mBEEF gives Fe(Co) in tetragonal ZrNbCoSi2 (No. 119) (1-in-5 replacement) an electronic density of states near the Fermi level (within about 0.4 eV) of 0.561 states/eV per atom, a spin polarization around the Fermi energy of 5.30 %, a total magnetic moment per cell of 10.64 Bohr magnetons and a max. atomic spin moment ms of 2.561 Bohr magnetons.
HSE06 gives Ca(Ba) (18-fold site) in orthorhombic Ba3Ir4Ge16 (No. 69) (1-in-6 replacement) an electronic density of states near the Fermi level (within about 0.4 eV) of 0.347 states/eV per atom.
r2SCAN gives a neutral La-on-Pd antisite in La2PdAs2 (P63/mmc) (30-atom cell) an electronic density of states near the Fermi level (within about 0.4 eV) of 0.326 states/eV per atom.
PBEsol gives a (11-20)-oriented trigonal NbMoN surface (No. 156) (4.6 Å slab) a surface energy per unit area of 2.62 J m-2.
r2SCAN predicts that rhombohedral ordered In0.2Ga0.8P (No. 160) has a hole eff. mass (directional harmonic avg.) of 0.288 m_e.
r2SCAN+D3(BJ) gives triclinic BiSb5Se4S2Te3 (No. 1) a hole eff. mass (directional harmonic avg.) of 0.465 m_e and an E_mix (ref. Bi6Se4S2Te3 and Sb6Se4S2Te3, both P-1) of -0.497 meV atom⁻¹.
r2SCAN predicts that neutral V(Ga) (5-fold site) in tetragonal Ca2Cu4ZnGa3 (No. 115) (supercell size: 30 atoms) has an average outward movement of the atoms coordinating the defect site of -0.124 Å and a maximum host-atom displacement Δr_max of 0.395 Å.
PBEsol gives the (110) surface of Bi2Pd (Fm-3m) (11.9 Å film) an electronic density of states near the Fermi level (within about 0.2 eV) of 0.383 states/eV per atom.
HSE12s predicts that a (110)-oriented tetragonal CaMgY2 surface (No. 123) (10.6 Å slab) (remark: doubtful: it includes the strain energy of another functional's geometry) has a surface energy per unit area of 0.83 J m-2.
rev-vdW-DF2 gives neutral S(Pt) in monoclinic PtSTe (No. 12) (supercell size: 36 atoms) an electronic density of states near the Fermi level (within about 0.4 eV) of 0.284 states/eV per atom.
HISS predicts that a slab model of the (10-10) surface of Cs2CaCdI6 (thickness ≈ 7 Å) has a computed minimum vertical band gap of 4.087 eV.
HSE06 gives neutral V(Cu) (next to 10 Zn) in triclinic MgCu3Zn9 (No. 2) (26-atom host supercell, chemical potentials taken from the elemental phases) (remark: doubtful: it includes the strain energy of another functional's geometry) an energy of formation of 0.45 eV.